AuPdCs<sub>2</sub>O<sub>4</sub> in Amm2, neutral Cs self-interstitial (Cs<sub>i</sub>), relative to the pure elements, supercell of 32 atoms
functional: r2SCAN-L
remark: doubtful: it includes the strain energy of another functional's geometry
formation energy: -1.9 eV

Sc3GaAl2P6 in C222
functional: PET-OMAD-S (machine-learned potential)
highest zone-centre vibration of the computed cell: 487.2 cm⁻¹

Al<sub>12</sub>RhRu in Amm2, neutral Al-site vacancy (V<sub>Al</sub>) (next to 9 Al and 2 Ru), supercell size: 28 atoms
functional: HSE06
density of states within about 0.4 eV of the Fermi level: 0.237 states/eV per atom

A15 SnTa<sub>3</sub>, Sn-site Cd (Cd<sub>Sn</sub>), site fraction 1/8
functional: HSE06
density of states within about 0.4 eV of the Fermi level: 0.796 states/eV per atom

TaGeTe<sub>4</sub> in Cmc2<sub>1</sub>, freestanding sheet, 1 layer thick
functional: LDA
work function: 4.6 eV

Al<sub>5</sub>Ga<sub>2</sub>As<sub>7</sub> in R3m, neutral Al antisite on the Ga site (Al<sub>Ga</sub>) (site 1 of 2), supercell size: 42 atoms
functional: PBEsol
calculated widest gap near the Fermi level: 1.232 eV
calculated gap between filled and empty levels: 1.232 eV

Mn3Cu4Ge2, (10-10) film, about 12 Å thick (on the ordered crystal's own axes), with Au for the outermost Cu
functional: PBEsol
calculated band gap: 0.0 eV

Al<sub>6</sub>AsSb<sub>5</sub> in Cm, neutral Al-site vacancy (V<sub>Al</sub>) (site 1 of 6), relative to the pure elements, supercell of 48 atoms
functional: PBEsol
remark: doubtful: it relaxed to a cell whose proportions differ from the given one's by over 8%
formation energy: 2.3 eV

V<sub>3</sub>P in Pm-3n, P-site Cl (Cl<sub>P</sub>), site fraction 1/8
functional: PBEsol
density of states within about 0.4 eV of the Fermi level: 0.612 states/eV per atom

Nb<sub>3</sub>LiO<sub>8</sub> in P2<sub>1</sub>/m, Li-site Zn (Zn<sub>Li</sub>), site fraction 1/4
functional: PBEsol
remark: doubtful: it relaxed to a cell whose proportions differ from the given one's by over 8%
substitution energy: 2.3 eV

Pb<sub>2</sub>SrTe<sub>3</sub> in P-3m1, (11-20) face, t<sub>film</sub> = 4.6 Å
functional: HSE06
mean distance to the nearest neighbour: 3.031 Å
distance between the film's outermost nuclei: 2.380 Å
shortest distance between two atoms: 2.987 Å

IrCuS<sub>2</sub> in C2/m, (100) face, t<sub>film</sub> = 5.8 Å
functional: HSE06
remark: doubtful: the cells may differ in a second way, such as a distortion that only some of them made, so their differences needn't come from the stated change
calculated band gap: 1.7 eV

MgFr<sub>2</sub>S<sub>2</sub> in Ibam
functional: HSE06
volume: 35 Å³ per atom

Y<sub>3</sub>PSe<sub>2</sub> in P-3m1, (10-10) face, t<sub>film</sub> = 13.8 Å
functional: PBEsol
density of states within about 0.2 eV of the Fermi level: 0.449 states/eV per atom

TiRu3Al2 in Cmmm
functional: r2SCAN-L
density of states within about 0.2 eV of the Fermi level: 0.682 states/eV per atom

Pt<sub>3</sub>RhZr<sub>2</sub>Si<sub>4</sub> in P-4m2, neutral Si-site vacancy (V<sub>Si</sub>) (site 1 of 3), supercell size: 40 atoms
functional: r2SCAN+SOC
density of states within about 0.4 eV of the Fermi level: 0.326 states/eV per atom

Y<sub>5</sub>S<sub>6</sub> in C2/m
functional: LAK
density of states within about 0.4 eV of the Fermi level: 0.355 states/eV per atom

Sn<sub>3</sub>Y<sub>5</sub> in I4/mcm, (101) face, t<sub>film</sub> = 8.1 Å
functional: HSE06
remark: doubtful: it includes the strain energy of another functional's geometry
surface energy: 1.0 J/m²

GeSb2Te4 in Pbam
functional: HSE06
calculated smallest direct gap: 0.533 eV

Pt<sub>2</sub>ScSi<sub>2</sub> in P4/nmm, Si-site Ni (Ni<sub>Si</sub>) (4-fold site), site fraction 1/16
functional: r2SCAN
density of states within about 0.4 eV of the Fermi level: 0.488 states/eV per atom

NiCu in P63/mmc, (10-10) surface, 8.6 Å film
functional: LDA
net magnetic moment: 0.1 μB per atom

ZnTi<sub>4</sub>N<sub>3</sub> in P6<sub>3</sub>/mmc, Zn-site Al (Al<sub>Zn</sub>), x_Al = 12.5%
functional: r2SCAN
density of states within about 0.4 eV of the Fermi level: 0.431 states/eV per atom

URuB4 in Cmmm, neutral U vacancy, 24-atom cell, from the pure elements
functional: BEEF-vdW
remark: doubtful: it includes the strain energy of another functional's geometry
formation energy: 4.1 eV

Sn4PtS9Se in Cm
functional: MACE-MPA-0+D3(BJ) (machine-learned potential)
bulk modulus: 45 GPa

Pd8Cu2In in C2/m
functional: HSE06
remark: doubtful: it includes the strain energy of another functional's geometry
formation energy: -0.3 eV per atom

Zr<sub>2</sub>BN in Cmcm, (001) face, t<sub>film</sub> = 4.8 Å
functional: r2SCAN+SOC
density of states within about 0.2 eV of the Fermi level: 0.544 states/eV per atom

Hf<sub>3</sub>Ge<sub>2</sub> in P4/mbm, Hf-site Ni (Ni<sub>Hf</sub>) (4-fold site), site fraction 1/18
functional: PBEsol
substitution energy: 1.6 eV

ZrBa<sub>2</sub>S<sub>2</sub>Te<sub>2</sub> in I4/mmm, neutral interstitial He atom (He<sub>i</sub>), supercell size: 35 atoms
functional: TPSS
calculated gap between filled and empty levels: 0.032 eV

In<sub>2</sub>RhIr in Fm-3m, Ir-site Co (Co<sub>Ir</sub>), site fraction 1/8
functional: r2SCAN
lattice constant a: 6.422 Å
mean distance from the doped site to its 8 nearest neighbours: 2.755 Å
change in volume per atom: -0.390 %

CoPd2Ge7Sb in P1
functional: HSE06
remark: doubtful: it includes the strain energy of another functional's geometry
energy of mixing from CoPd2Sb8 and CoPd2Ge8 in the P-1 structure: 4.987 meV/atom

ZrCoSi in Pnma, (100) surface, 16.0 Å film
functional: r2SCAN+rVV10
surface energy: 2.7 J/m²

PtRh<sub>2</sub>LaB in P4/mmm, neutral Pt-site vacancy (V<sub>Pt</sub>), relative to the pure elements, supercell of 30 atoms
functional: r2SCAN
formation energy: 1.1 eV